We ran PBE+D3(BJ) on platinum disulfide [P-3m1, trigonal] and found that its elastic constant C44 is 50.91 GPa and its Poisson's ratio (Hill average) is 0.185.
When rock-salt ZrN [Fm-3m] is calculated with RPBE, the elastic constant C44 is 114.0 GPa. In the lab, ZrN (Fm-3m) shows a C44 of 138 GPa (rock salt).